Simulation summary

- m-zirconia, N incorporated on the O sublattice paired with Y incorporated on the Zr sublattice (N_{O}–Y_{Zr}), charge -1, spin 1/2, on the O site with 4 Zr at a mean 2.21 Å, about C1 symmetry, nucleus: Zr with 6 O at 2.07 to 2.25 Å and 1 N at 2.25 Å, 2.25 Å from the atom with the most spin: DD-PBE0 on HSE06 geometries (remark: this charge is never the stable one; the isotropic part is numerically unsure by about 3 MHz; the isotropic part lacks core polarization) ⁹¹Zr isotropic hyperfine coupling constant 9.98 MHz